Within MACE-MPA-0 (machine-learned potential), GeHf₂N₈Si₂Zr (C2, #5) (remark: doubtful: the cell and its end members may not have kept one structure) is found to have a ΔH_mix relative to HfGeSiN₄ (I212121) and HfZrSiN₄ (I212121) of 28.84 meV per atom.